{"compound": "tetragonal ZrTiCa2O6", "space_group": "P4/mmm, No. 123", "system": "at 4 GPa", "method": "HSE06", "calculated smallest direct gap [eV]": 4.080}
{"compound": "Mg2Co3Ni3C2", "space_group": "P-4m2", "method": "PBEsol", "volume [Å³ per atom]": 10.5}
{"compound": "PrNi9Tl2", "space_group": "R-3m", "method": "PBE", "formation energy [eV per atom]": -0.04}
{"compound": "rhombohedral Sn4AuFe6", "space_group": "R-3m, No. 166", "method": "WC", "net magnetic moment [μB per atom]": 1.15}
{"compound": "orthorhombic BaCsBr3", "space_group": "Pnma, No. 62", "method": "PET-OMat-S (machine-learned potential)", "lowest optical phonon at the zone centre (negative if imaginary) [cm⁻¹]": 11.81}
{"compound": "Al3PAsSb", "space_group": "P3m1", "method": "PBE+D3", "calculated smallest direct gap [eV]": 0.609}
{"compound": "In3Te4", "space_group": "R-3m", "system": "+0.8% biaxial strain in the (0001) plane", "method": "LDA", "volume [Å³ per atom]": 29.8}
{"compound": "trigonal Al2Ni", "space_group": "P-3m1, No. 164", "system": "+1.5% biaxial strain in the (0001) plane", "method": "r2SCAN", "strain normal to the (0001) plane [%]": -0.510}
{"compound": "B1 NaBr", "observed": "band gap 7.4 eV", "method": "GW (G0W0@PBE)", "calculated smallest direct gap [eV]": 6.835}
{"compound": "TiTaNbCo9", "space_group": "Amm2", "method": "PBE", "remark": "doubtful: the average over energy may be far from the value at the Fermi level itself, and can even change the other way", "density of states within about 0.4 eV of the Fermi level [states/eV per atom]": 1.034}
{"compound": "tetragonal In2Ni4K", "space_group": "I4/mcm, No. 140", "method": "PBE", "largest spin moment on one atom [μB]": 0.000}
{"compound": "trigonal GeSSe", "space_group": "P3m1, No. 156", "method": "optB88-vdW", "remark": "doubtful: the gap is so narrow that the bands may be crossed or inverted", "calculated smallest direct gap [eV]": 0.781}